Calculated properties

crystal & symmetry & system & functional & remark & result \\
\hline
V5Ru2 & C2/m & (100) surface, 4.6 Å film & optB88-vdW & doubtful: it includes the strain energy of another functional's geometry & surface energy σ 3.3 J/m² \\
Mn3WO6 & R-3 & neutral Mn vacancy, 40-atom cell & r²SCAN & not the ground state & total spin moment ms of the cell 53 μB; maximum atom-resolved spin moment 4.280 μB \\
Cl₆HgRbTl & P312 & neutral point defect Liᵢ, 27-atom cell, from the pure elements & GGA-PBEsol & - & formation energy E_f -2.2 eV \\
Ti2N & P-31m & (10-10) surface, 11.8 Å film & HSE & - & calculated band-gap energy 0.0 eV \\
α′-Ag₃In (1 1 1) surface & Pm3̄m & 7.2 Å film & HSE & doubtful: it includes the strain energy of another functional's geometry & surface energy σ 0.7 J/m² \\
MoSi₂W & P4mm & point defect Mn_{Mo}, 1 in 8 & r²SCAN & - & electronic density of states near the Fermi level (within about 0.4 eV) 0.331 states/eV per atom \\
Ca₆GaZn₅ & Cmmm & neutral point defect V_{Ca} (next to 1 Ga and 7 Zn), 36-atom cell & r²SCAN & - & mean outward NN displacement Δr around the defect -0.859 angstrom; largest displacement of a host atom 1.453 angstrom \\
C₃GeSi & Cm & - & DFT-LDA & - & electronic density of states near the Fermi level (within about 0.4 eV) 0.133 states/eV per atom \\
RbBr2Cl & Cm & (010) surface, 5.1 Å film & GGA-PBEsol & - & IP 6.6 eV \\
Rh₃SiY₂ & R3̄m & neutral point defect Rh_{Si}, 24-atom cell & GGA-PBEsol & - & electronic density of states near the Fermi level (within about 0.4 eV) 0.564 states/eV per atom \\
Ba2NCl & R-3m & S substituting for Cl, 1 in 7 & HSE & - & calculated largest Eg near the Fermi energy 1.735 eV; calculated E_LUMO − E_HOMO 0.000 eV; total spin moment ms of the cell 0.999 μB; maximum atom-resolved spin moment 0.122 μB \\
CoFeNiPd (1 1 0) surface & P4mm & 3.6 Å film & r²SCAN & - & calculated band-gap energy 0.0 eV \\
CuAl7 & Fm-3m & Ag substituting for Cu, 12.5% Ag & HSEsol & doubtful: the k-mesh, or the interpolation on it, may be too coarse & electronic density of states near the Fermi level (within about 0.4 eV) 0.309 states/eV per atom \\
CoGeMn & P6₃/mmc & point defect Ir_{Ge}, 1 in 12 & r²SCAN & - & electronic density of states near the Fermi level (within about 0.4 eV) 0.622 states/eV per atom; DOS spin polarization near EF -2.42 %; total spin moment ms of the cell 45.62 μB; maximum atom-resolved spin moment 3.408 μB \\
MgCr5Se8 & F-43m & - & TPSS & - & calculated band-gap energy 0.0 eV \\
Au₃Mn & - & (0001) film, about 9 Å thick, with Cu for the outermost Au & r²SCAN & - & E_vac − EF 4.3 eV \\
AsRuTe (0 0 1) surface & P2₁/c & 11.7 Å film & GGA-PBEsol & - & calculated band-gap energy 0.0 eV \\
AgGaZn₂ & P4/mmm & - & HSE & doubtful: it includes the strain energy of another functional's geometry & heat of formation 0.0 eV/atom \\
Pt₃Se₅Te & R3 & sheet, 2 layers & rVV10 & - & energy of cleavage 0.6 J/m² \\
MgPbSe₃Sn (112̄0) surface & P3m1 & 4.1 Å film & HSE & - & IP 5.5 eV \\
InSe₃Y & R3m & point defect As_{Se} (next to 1 In), 1 in 21 & DFT-LDA & doubtful: it includes the strain energy of another functional's geometry & substitution energy E_sub 2.2 eV \\
CoCrCuS₄ & P222 & - & optPBE-vdW & - & electronic density of states near the Fermi level (within about 0.4 eV) 0.502 states/eV per atom; DOS spin polarization near EF -57.51 %; maximum atom-resolved spin moment 1.491 μB; excess enthalpy over a mechanical mixture of P4̄2m Cu₂CrS₄ and P4̄2m Co₂CrS₄ 6.961 meV/atom \\
MoTi₄ (1 0 0) surface & I4/m & 3.6 Å film & GGA-PBEsol & - & surface energy σ 2.4 J/m² \\
Au₂BiPd₂ & P4/mbm & point defect In_{Au}, 1 in 12 & r²SCAN & - & electronic density of states near the Fermi level (within about 0.4 eV) 0.387 states/eV per atom \\
Rb3PtO4 & I4/mmm & neutral Rb vacancy (8-fold site), 32-atom cell, from the pure elements & MACE-MPA-0 (machine-learned potential) & - & formation energy E_f 2.7 eV \\
ZrSnS3Se & Pmn21 & - & HSE06+D3 & - & atomic volume 24 Å3/atom \\
Cl₄Th (1 0 0) surface & I4₁/a & 9.7 Å film & HISS & - & electron affinity χ 3.5 eV \\
Ag₂BS₄Sb & Pmn2₁ & neutral point defect B_{S} (site 1 of 3), 32-atom cell & HSE & doubtful & calculated largest Eg near the Fermi energy 0.646 eV \\
HfZr2 & P-62m & - & HISS & - & electronic density of states near the Fermi level (within about 0.4 eV) 0.585 states/eV per atom \\
CuSb₂Sn (1 1 0) surface & I4̄2d & 4.3 Å film & GGA-PBEsol & - & surface energy σ 0.5 J/m² \\
Cd₅Te₆Zn (101̄0) surface & P31m & 6.8 Å film & r²SCAN & - & calculated direct band gap 2.226 eV \\
As₂InRbZn & C2/m & point defect Cu_{Zn}, 1 in 6 & MACE-MPA-0 (machine-learned potential) & - & substitution energy E_sub 0.6 eV \\